Calculated properties

According to r²SCAN, Sc5Cu2Sb [I4/mcm] has an atomic volume of 20 A^3/atom. According to r2SCAN+rVV10, orthorhombic Pb2USe4 [Pbam] has a site-projected magnetic moment of U of 2.00 μ_B.